compound, case, method, remark, energy of the highest point on the proposed path relative to the gas-phase reactant [eV]
the reaction Cu(P(CH3)3)(acac)* → Cu(P(CH3)3)* + acac* on Al-terminated θ-CuAl2(001) precovered with 2.7 CH3CH(CH2)CH3 per nm², "1.83 nm² cell, acac: acetylacetonate", optB88-vdW//rev-vdW-DF2, "the same calculation in rev-vdW-DF2 missed its lab check on clean surfaces' barriers; the layer rearranges into a higher form than its reference, and a lower one may exist; the search may have missed a lower arrangement of the layer; no saddle, as the path falls straight to the products", -4.05
the reaction RuOF4* → RuF4* + O* on Ru(0001) precovered with 13.8 Al per nm², 1.02 nm² cell, r2SCAN+rVV10//rev-vdW-DF2, "the same calculation in rev-vdW-DF2 missed its lab check on clean surfaces' barriers; no saddle, as the path falls straight to the products; further bonds break past the saddle; the top lies below the separated reactants or products", -8.89